When an In atom (bonded to 5 O at 2.08 to 2.30 Å) in glassy InGaZnO4 (defect-free quenched configuration #8) is calculated with LAK on r2SCAN geometries (remark: such values missed their lab check, which had only other elements; a learned potential made the glass; the sign means little, as η is near 1), the ¹¹⁵In nuclear quadrupole coupling constant (C_Q) is -219 MHz.
When an In atom (bonded to 5 O; to 6 O without the defect; 2.55 Å from the defect) at an O vacancy (charge 0; the missing O was bonded to 4 In; nearest metals In at 1.7 Å, In at 2.1 Å, In at 2.5 Å, In at 2.6 Å and Ga at 3.8 Å) in amorphous In-Ga oxide (In:Ga = 1:1) is calculated with r2SCAN (remark: such values missed their lab check, which had only other elements; a learned potential made the glass; includes a lasting rearrangement of the glass), the ¹¹⁵In nuclear quadrupole coupling constant (C_Q) is 298 MHz and the quadrupolar asymmetry is 0.84.
When an In atom (bonded to 5 O; to 6 O without the defect; 2.44 Å from the defect) at interstitial H (charge +1; as a hydroxyl; nearest metals Zn at 2.3 Å, In at 2.4 Å, Ga at 2.5 Å, Zn at 2.7 Å and In at 3.0 Å) in amorphous In-Ga-Zn-O (In:Ga:Zn = 4:2:3) is calculated with r2SCAN (remark: such values missed their lab check, which had only other elements; a learned potential made the glass; includes a lasting rearrangement of the glass), the ¹¹⁵In nuclear quadrupole coupling constant (C_Q) is -260 MHz and the quadrupolar asymmetry is 0.84.
When an In atom (neighbours O at 2.14, 2.15, 2.20, 2.25 and 2.26 Å; H at 1.78 Å; nearest metal Zn at 3.00 Å; 1.78 Å from the defect) at interstitial H (charge -1; as H on metal; nearest metals In at 1.8 Å, Ga at 2.2 Å, Zn at 2.3 Å, In at 3.1 Å and In at 3.3 Å) in amorphous In-Ga-Zn-O (In:Ga:Zn = 3:1:2) is calculated with r2SCAN (remark: such values missed their lab check, which had only other elements; a learned potential made the glass; usually not the lowest form at this charge), the ¹¹⁵In nuclear quadrupole coupling constant (C_Q) is -234 MHz and the quadrupolar asymmetry is 0.63.
When an In atom (bonded to 6 O at 2.08 to 2.32 Å) in a-InGaO (In:Ga = 3:1) (defect-free quenched configuration #4) is calculated with HSE06 on r2SCAN geometries (remark: such values missed their lab check, which had only other elements; a learned potential made the glass), the ¹¹⁵In nuclear quadrupole coupling constant (C_Q) is -169 MHz.
We ran HSE06 on r2SCAN geometries on an In atom (neighbours O at 2.03, 2.12, 2.14, 2.16, 2.26 and 2.59 Å; nearest metal Ga at 3.24 Å; 2.59 Å from the defect) at interstitial H (charge +1; as a hydroxyl; nearest metals In at 2.5 Å, Ga at 2.5 Å, In at 2.6 Å, Ga at 3.0 Å and Ga at 3.0 Å) in amorphous In-Ga-Zn-O (In:Ga:Zn = 1:2:1) (remark: such values missed their lab check, which had only other elements; a learned potential made the glass; includes a lasting rearrangement of the glass) and found that its ¹¹⁵In nuclear quadrupole coupling constant (C_Q) is -290 MHz and its quadrupolar asymmetry is 0.55.
When an In atom (bonded to 6 O; 3.60 Å from the defect) at interstitial H (charge -1; as a hydroxyl; nearest metals Zn at 2.4 Å, Ga at 2.9 Å, In at 2.9 Å, In at 2.9 Å and In at 3.0 Å) in amorphous In-Ga-Zn-O (In:Ga:Zn = 2:1:1) is calculated with HSE06 on r2SCAN geometries (remark: such values missed their lab check, which had only other elements; a learned potential made the glass; it may ionize in a larger cell; metals trap two of the electrons, and in HSE06 such forms are almost never as stable as charge +1), the ¹¹⁵In nuclear quadrupole coupling constant (C_Q) is 238 MHz.
We ran HSE06 on r2SCAN geometries on an In atom (bonded to 6 O; 3.93 Å from the defect) at an O vacancy holding one H (charge +1; as H on metal; the missing O was bonded to 3 In and 1 Zn; nearest metals Zn at 2.0 Å, In at 2.2 Å, In at 2.2 Å, In at 2.7 Å and Zn at 3.3 Å) in a-InZnO (In:Zn = 1:1) (remark: such values missed their lab check, which had only other elements; a learned potential made the glass) and found that its ¹¹⁵In nuclear quadrupole coupling constant (C_Q) is -184 MHz.
When an In atom (bonded to 6 O; to 5 O without the defect; 2.64 Å from the defect) at interstitial H (charge -1; as a hydroxyl; nearest metals Zn at 2.5 Å, In at 2.6 Å, In at 2.8 Å, In at 2.9 Å and In at 2.9 Å) in a-InZnO (In:Zn = 5:1) is calculated with HSE06 on r2SCAN geometries (remark: such values missed their lab check, which had only other elements; a learned potential made the glass; it may ionize in a larger cell; metals trap two of the electrons, and in HSE06 such forms are almost never as stable as charge +1; includes a lasting rearrangement of the glass), the ¹¹⁵In nuclear quadrupole coupling constant (C_Q) is 144 MHz.
We ran r2SCAN on an In atom (bonded to 6 O at 2.10 to 2.35 Å) in amorphous In-Ga-Zn-O (In:Ga:Zn = 4:1:1) (defect-free quenched configuration #3) (remark: such values missed their lab check, which had only other elements; a learned potential made the glass) and found that its ¹¹⁵In nuclear quadrupole coupling constant (C_Q) is 161 MHz and its quadrupolar asymmetry is 0.83.
When an In atom (bonded to 5 O at 2.09 to 2.24 Å) in amorphous In-Ga-Zn-O (In:Ga:Zn = 2:1:2) (defect-free quenched configuration #3) is calculated with r2SCAN (remark: such values missed their lab check, which had only other elements; a learned potential made the glass), the ¹¹⁵In nuclear quadrupole coupling constant (C_Q) is -165 MHz and the quadrupolar asymmetry is 0.70.
We ran HSE06 on r2SCAN geometries on an In atom (neighbours O at 2.08, 2.14, 2.26 and 2.26 Å; H at 1.76 Å; nearest metal In at 3.26 Å; 1.76 Å from the defect) at interstitial H (charge -1; as H on metal; nearest metals In at 1.8 Å, In at 2.1 Å, Ga at 2.9 Å, In at 3.6 Å and In at 3.7 Å) in amorphous In-Ga-Zn oxide (In:Ga:Zn = 10:1:1) (remark: such values missed their lab check, which had only other elements; a learned potential made the glass; usually not the lowest form at this charge) and found that its ¹¹⁵In nuclear quadrupole coupling constant (C_Q) is -403 MHz and its quadrupolar asymmetry is 0.62.
We ran LAK on r2SCAN geometries on an In atom (bonded to 5 O; 2.63 Å from the defect) at interstitial H (charge -1; as a hydroxyl; nearest metals Zn at 2.5 Å, In at 2.6 Å, In at 2.6 Å, Ga at 2.7 Å and Zn at 2.9 Å) in amorphous In-Ga-Zn-O (In:Ga:Zn = 5:1:6) (remark: such values missed their lab check, which had only other elements; a learned potential made the glass; it may ionize in a larger cell; metals trap two of the electrons, and in HSE06 such forms are almost never as stable as charge +1; the sign means little, as η is near 1) and found that its ¹¹⁵In nuclear quadrupole coupling constant (C_Q) is -137 MHz.
When an In atom (bonded to 6 O at 2.14 to 2.32 Å) in amorphous In-Ga-Zn oxide (In:Ga:Zn = 2:1:3) (defect-free, quenched sample 1) is calculated with r2SCAN (remark: such values missed their lab check, which had only other elements; a learned potential made the glass), the ¹¹⁵In nuclear quadrupole coupling constant (C_Q) is -158 MHz and the quadrupolar asymmetry is 0.30.
We ran HSE06 on r2SCAN geometries on an In atom (with a share of the trapped electrons; neighbours O at 2.16, 2.21, 2.33, 2.34 and 2.46 Å; nearest metal In at 2.84 Å; 3.48 Å from the defect) at interstitial H (charge -1; as a hydroxyl; nearest metals Zn at 2.5 Å, Zn at 2.6 Å, Zn at 2.6 Å, In at 2.9 Å and In at 2.9 Å) in amorphous In-Ga-Zn-O (In:Ga:Zn = 5:1:3) (remark: such values missed their lab check, which had only other elements; a learned potential made the glass; metals trap two of the electrons, and in HSE06 such forms are almost never as stable as charge +1; includes a lasting rearrangement of the glass) and found that its ¹¹⁵In nuclear quadrupole coupling constant (C_Q) is 245 MHz and its quadrupolar asymmetry is 0.61.
We ran LAK on r2SCAN geometries on an In atom (bonded to 5 O; 3.69 Å from the defect) at an O vacancy (charge +2; the missing O was bonded to 4 Zn; nearest metals Zn at 1.7 Å, Zn at 2.1 Å, Zn at 2.9 Å, Zn at 2.9 Å and Zn at 3.0 Å) in a-InZnO (In:Zn = 1:5) (remark: such values missed their lab check, which had only other elements; a learned potential made the glass) and found that its ¹¹⁵In nuclear quadrupole coupling constant (C_Q) is 81 MHz.
When an In atom (bonded to 6 O at 2.10 to 2.25 Å) in amorphous In2O3 (defect-free, quenched sample 4) is calculated with LAK on r2SCAN geometries (remark: such values missed their lab check, which had only other elements; a learned potential made the glass), the ¹¹⁵In nuclear quadrupole coupling constant (C_Q) is 120 MHz.
We ran HSE06 on r2SCAN geometries on an In atom (with a share of the trapped electrons; neighbours O at 2.14, 2.27, 2.31 and 2.50 Å; nearest metal In at 2.93 Å; 2.01 Å from the defect) at an O vacancy (charge 0; the missing O was bonded to 2 In and 1 Ga; nearest metals In at 2.0 Å, In at 2.4 Å, Ga at 2.6 Å, Zn at 3.1 Å and In at 3.8 Å) in amorphous In-Ga-Zn-O (In:Ga:Zn = 1:1:2) (remark: such values missed their lab check, which had only other elements; a learned potential made the glass) and found that its ¹¹⁵In nuclear quadrupole coupling constant (C_Q) is -333 MHz and its quadrupolar asymmetry is 0.20.